SrCa3S4 (P4/mmm), +1.5% uniaxial strain along [110] by vdW-DF2 → mean atomic volume 26 Å³ per atom